1. Sc-doped polar orthorhombic ZrO2 (Pca2₁) with Sc on 12.5% of cation sites and charge-compensating vacancies on 3.12% of O sites, uniform switching through the tetragonal structure, (111) film, ε_biax = 0%, one quasirandom Zr28Sc4O62 cell: r2SCAN+rVV10 (remark: not checked against measurements; the polar phase is strongly distorted) ΔE_sw (switching barrier) 10.5 meV per formula unit, energy difference between the reversed and initial states at fixed dopant positions 6.0 meV per formula unit, c-axis spontaneous polarization, half the polarization change on switching 39.4 μC/cm², P_s along the film normal 22.9 μC/cm²
2. clean (110)-oriented InP surface, Cl atom (bonded to Mo; Cl-Mo 2.42 Å) of intact adsorbed MoO2Cl2, adsorbate coverage of 0.68 per nm²: r2SCAN ΔSCF on r2SCAN+rVV10 geometries (remark: not checked against measurements; less sure, as electrons probably drifted into a level that the hole pulls down) chemical shift ΔE_b of the chlorine 2p3/2 binding energy relative to chlorine bonded to molybdenum in MoO2Cl2 vapour -3.46 eV, screening contribution to the Cl 2p3/2 binding energy shift with respect to Cl bound to Mo in gaseous MoO2Cl2 -2.00 eV